Calculated properties

We ran a mean-field microkinetic model on optB88-vdW//rev-vdW-DF2 (worse than guessing on published processes) on thermal ALD of TiSi2 on Si/Ti-terminated C54-TiSi2(131) (axes a < b < c) from TiCpCl3, then SiH2I2 (doses: 10 Pa for 2 s then 100 Pa for 10 s, with 5 s purges) (remark: this model missed its lab check; the model has no sink for the precursor's carbon, so any that stays limits growth; some by-products' volatility is assumed; saturation is unsure, as dense layers rebuild the surface; no growth of TiSi2, with solid SiC favoured; that may be false, as this functional puts deposition too far uphill) and found that its net growth per cycle (GPC) of Si at 400 °C is 0.042 atoms/nm² and its net growth per cycle (GPC) of Ti at 400 °C is 0.021 atoms/nm².